First-principles data

PBEsol predicts that the band of the bend of OH bonded to two Hf (the 4th highest in wavenumber of 5 such; one mode per cell) at the reacting site after the step O-H* + O-HfCl3* → (O)2HfCl2* + HCl (earlier: HfCl4 binds at O-H and loses Cl as HCl) on a-HfO2 (6.7 OH/nm²) (cell area 1.2 nm²) (remark: such values missed their lab check in r2SCAN+rVV10; one small patch, and a learned potential made the glass; the product may have lower forms) has a harmonic normal-mode frequency of 728 1/cm.

LAK ΔSCF on r2SCAN geometries predicts that a Zn atom (with a share of the trapped electrons; neighbours O at 2.01, 2.04 and 2.08 Å; nearest metal Zn at 2.66 Å; 1.73 Å from the defect) at an O vacancy (charge 0; the missing O was bonded to 1 Ga and 3 Zn; nearest metals Zn at 1.7 Å, Zn at 1.7 Å, Zn at 1.9 Å, Ga at 2.1 Å and Ga at 3.3 Å) in a-In–Ga–Zn–O with cation ratio In:Ga:Zn = 1:3:6 (remark: not checked against measurements; a learned potential made the glass) has a Zn 2p XPS binding energy shift vs. the mean over Zn atoms in the defect-free film of -0.07 eV.

r²SCAN predicts that In at an interstitial site (In_{i}) in Ta2N (tantalum nitride) [P-31m, trigonal] (remark: not checked against measurements) has a dissolution energy of In, referenced to bulk In of 9.13 eV.

r2SCAN + harmonic transition-state theory predicts that near-interface trivalent silicon (two Si back bonds, one O back bond), SiO2 on Si(001) (1.2 Å into the Si from interface 1, total charge 0, reaction: Si-F + H2O → Si-OH + HF) (remark: one path at one site in one model; only H's modes are counted; no tunnelling; not checked against measurements) has a KIE (kH/kD) of the forward reaction at 125 °C of 3.7, a KIE (kH/kD) of the forward reaction at 400 °C of 2.4, a hydrogen/deuterium rate ratio of the back reaction at 125 °C of 2.7 and a hydrogen/deuterium rate ratio of the back reaction at 400 °C of 2.0.